crystal  space group  case  functional  remark  electron affinity (EA) [eV]
Na6SbBi (11-20) surface  P-6m2, hexagonal  5.4 Å film  PBE+D3  -  1.9
SnPt2S6  -  point defect Se_{S} (next to 1 Pt and 2 Sn) in a sheet, 1 in 18  HSE03  doubtful  4.4
InTe (110) surface  C2/m, monoclinic  16.6 Å film  DFT (PBE)  -  5.0
Ga2Al3As2Sb3 (010) surface  Cm, monoclinic  8.5 Å film  DFT (PBE)  -  4.0
beta-Li2SO4 (001) surface  P21/c, monoclinic  8.0 Å film  PBE+D3(BJ)  -  1.3
MnBiSbTe4  -  atomically thin sheet  DFT (PBEsol)  -  4.1
CoNbO4 (100) surface  C2/m, monoclinic  11.5 Å film  DFT (PBE)  -  6.7
PbSe  -  atomically thin sheet  r2SCAN meta-GGA  -  3.0